1. Sc2Pt2Ga, (100) film, about 8 Å thick (on the ordered crystal's own axes), with In for the outermost Ga: HSE06 work function 4.34 eV
2. MnAu5Cu6 (space group Immm), (001) surface, 17.8 Å film: HSE06 work function 4.60 eV
3. La₂RuCo₃(101̄0) surface (space group P6₃/mmc), t_film = 4.4 Å: HSE06 (remark: doubtful) work function 2.30 eV
4. FeCo₅Ga₆(0 0 1) surface (space group Immm), t_film = 6.0 Å: HSE06 (remark: doubtful) work function 4.58 eV
5. RhPd₅(1 1 0) surface (space group P4/mmm), t_film = 3.9 Å: TASK work function 4.51 eV
6. Rh2Co, (0001) film, about 13 Å thick ({111} on the underlying cubic axes): LDA work function 5.60 eV
7. FeNi₂(0 0 1) surface (space group Cmcm), t_film = 7.0 Å: r2SCAN work function 4.74 eV
8. CaRu2CP (space group Cmcm), (100) surface, 3.8 Å film: PBEsol work function 4.07 eV
9. Ti₃Ru(1 0 0) surface (space group Immm), t_film = 9.2 Å: r²SCAN+SOC work function 3.45 eV
10. Y2PtSi, (001) film, about 7 Å thick (on the ordered crystal's own axes), with La for the outermost Y: HSE06 work function 1.96 eV
11. Sr₂IrAuIn₄(0 1 0) surface (space group Amm2), t_film = 11.2 Å: r2SCAN work function 3.54 eV
12. CaGe₃(1 0 0) surface (space group I4/mmm), t_film = 7.6 Å: r2SCAN work function 3.55 eV